Computed values

Ti2NbZn3 (P4/mmm, No. 123) / r2SCAN / absorptive part of the interband relative permittivity at 0.5 eV 40 / absorptive part of the interband relative permittivity at 0.75 eV 24 / absorptive part of the interband relative permittivity at 1 eV 25 / absorptive part of the interband relative permittivity at 1.25 eV 22 / absorptive part of the interband relative permittivity at 1.5 eV 22 / absorptive part of the interband relative permittivity at 2 eV 18
LaRhGa2Al4 (P4/mmm, No. 123) / r2SCAN / absorptive part of the interband relative permittivity at 0.5 eV 52 / absorptive part of the interband relative permittivity at 0.75 eV 45 / absorptive part of the interband relative permittivity at 1 eV 36 / absorptive part of the interband relative permittivity at 1.25 eV 28 / absorptive part of the interband relative permittivity at 1.5 eV 21 / absorptive part of the interband relative permittivity at 2 eV 18
MgGa3Al (Cmce) / r2SCAN / absorptive part of the interband relative permittivity at 3 eV 11 / absorptive part of the interband relative permittivity at 5 eV 2.2
Hf2TiFe3 (P4/mmm, No. 123) / r2SCAN / absorptive part of the interband relative permittivity at 0.5 eV 35 / absorptive part of the interband relative permittivity at 0.75 eV 26 / absorptive part of the interband relative permittivity at 1 eV 24 / absorptive part of the interband relative permittivity at 1.25 eV 25 / absorptive part of the interband relative permittivity at 1.5 eV 25 / absorptive part of the interband relative permittivity at 2 eV 22